Calculated properties

Task: estimate the HSE06 result for a neutral titanium vacancy defect (Vac_Ti) in TiSnS₄ (P222₁) (24-atom supercell, referenced to the pure elements) (remark: doubtful: it includes the strain energy of another functional's geometry).
Answer: formation energy 6.05 eV